First-principles data

second transition state in the aqueous cleavage of the B-O bond of B(OH)2-OSi(OH)3 (a cluster model of borosilicate glass) by HF2⁻, 6 further explicit waters, etchant at 1 mol/L, associative path; at this point: H transfer by ωB97M-V/SMD//B3LYP-D4 → Wiberg bond index (WBI) for the B-O bond to the departing group 0.61, IAO charge on the central B atom 0.94 e, IAO charge on the leaving O -0.82 e